Calculated properties

layer of atomic F on the Cu(100) surface, F coverage of 10.2 atoms/nm²
functional: BEEF-vdW on rescaled rev-vdW-DF2 geometries
remark: the same calculation in rev-vdW-DF2 missed its lab check on pure metals
mean adsorption energy per F atom, F taken from gaseous HF minus ½ H2, negative if exothermic: -0.16 eV